Task: estimate the LAK on r2SCAN geometries result for an O atom (bonded to 3 In and 1 Ga; 3.05 Å from the defect) at an O vacancy holding one H (charge -1; as H on metal; the missing O was bonded to 1 In and 3 Zn; nearest metals In at 1.4 Å, Zn at 2.2 Å, Zn at 2.4 Å, Zn at 3.0 Å and In at 3.2 Å) in amorphous InGaZnO4 (remark: such values missed their lab check; a learned potential made the glass; metals trap two of the electrons, and in HSE06 such forms are almost never as stable as charge +1; includes a lasting rearrangement of the glass).
Answer: ¹⁷O quadrupole coupling C_Q (eQV_zz/h) -2.59 MHz

Task: estimate the HSE06 on r2SCAN geometries result for an O atom (neighbours Ga at 1.87 Å (which has 5 O), Ga at 1.89 Å (5 O), Ga at 1.89 Å (4 O); 2.71 Å from the defect) at an O vacancy (charge +2; the missing O was bonded to 3 Ga; nearest metals Ga at 1.9 Å, Ga at 2.1 Å, Ga at 2.3 Å, Ga at 3.0 Å and Ga at 3.1 Å) in amorphous Ga2O3 (remark: such values missed their lab check; a learned potential made the glass; includes a lasting rearrangement of the glass).
Answer: ¹⁷O quadrupole coupling C_Q (eQV_zz/h) 5.57 MHz and η (EFG) 0.59